First-principles data

[HSE06] a Si dangling bond (backed by two Ge and one Si) with added CH3 near the interface of HfO2/SiO2 on Si0.75Ge0.25(001) strained to Si, 0.6 Å into the Si0.75Ge0.25 from interface 4, the lower (001) face of Si0.75Ge0.25 against SiO2 (remark: one site in one model; shallow levels aren't counted; a lower structure may be missing): stable charge state across the Si0.75Ge0.25 band gap = 0.00 e
[HISS] N dangling bond (backed by two Si) with added H near the interface of nitrided SiO2 on Si0.75Ge0.25(110) strained to Si, located in Si0.75Ge0.25, interface 2 at a distance of 0.2 Å (remark: one site in one model; shallow levels aren't counted; a lower structure may be missing): stable charge state across the Si0.75Ge0.25 band gap = 0.00 e